{"formula": "zinc-blende HgSe", "case": "Hg-site Co (Co_Hg), 3.7% Co", "xc": "DFT-r2SCAN", "lattice constant a [Å]": 6.160, "mean distance from the doped site to its 4 nearest neighbours [Å]": 2.441, "change in volume per atom [%]": -1.137}
{"formula": "As4 Ga4 In1 Sb1(010) surface", "sg": "#8", "case": "8.2 Å film", "xc": "DFT-r2SCAN", "surface energy [J/m2]": 0.61}
{"formula": "α-SnO", "sg": "#129", "case": "Sn-site Cd (Cd_Sn), 1 in 16", "xc": "DFT-HSE06", "density of states within about 0.4 eV of the Fermi level [states/eV per atom]": 0.016}
{"formula": "Sr3MgAg8", "sg": "Cm", "case": "neutral Mg-on-Sr antisite (next to 12 Ag, 3 Mg and 1 Sr), 36-atom cell", "xc": "DFT-PBEsol", "density of states within about 0.4 eV of the Fermi level [states/eV per atom]": 0.475}
{"formula": "Cr1 Ni5(10-10) surface", "sg": "#189", "case": "11.0 Å film", "xc": "DFT-HSE06", "density of states within about 0.2 eV of the Fermi level [states/eV per atom]": 0.279, "spin polarisation near the Fermi level [%]": -18.78, "largest spin moment on one atom [μB]": 3.252}
{"formula": "CrAsTe", "sg": "P213", "xc": "DFT-PBEsol", "lattice constant a [Å]": 6.273, "density [g/cm³]": 6.848, "mean distance to the nearest neighbour [Å]": 2.558, "shortest distance between two atoms [Å]": 2.521}
{"formula": "Ca1 Ge1 Ir2 Si1", "sg": "#107", "xc": "DFT-PBEsol", "formation energy [eV/atom]": -0.80}
{"formula": "Ag1 Ba2 O6 Sb1", "sg": "#87", "xc": "DFT (LDA)", "formation energy [eV/atom]": -2.11}